DFT results

When BeSnF6 in R-3, no. 148 is calculated with DFT-r2SCAN, the hole self-trapping energy is 2.07 eV and the depth of the self-trapped hole's level is 5.29 eV.

We ran r²SCAN+rVV10 on B10O9N4 in Amm2, no. 38 (remark: no self-trapped carrier was found) and found that its hole self-trapping energy is 0.00 eV.